{"compound": "InGa3Al2As2Sb4", "space_group": "#5", "method": "MACE-MPA-0 (machine-learned potential)", "Debye characteristic temperature from elastic data [K]": 189.7}